Simulation summary

Within r²SCAN, the C-on-Si substitutional center near the interface of SiO2 with the polar basal planes of 4H-SiC (0.8 Å into the 4H-SiC from interface 1, the Si face, (0001), of 4H-SiC against SiO2, at a site bonded to 3 C + 1 O) (remark: one site in one model; not converged with the cell's size; the same calculation in HSE06 missed its lab check) is found to have a transition level above valence band of 4H-SiC (0/-2) of 2.49 eV.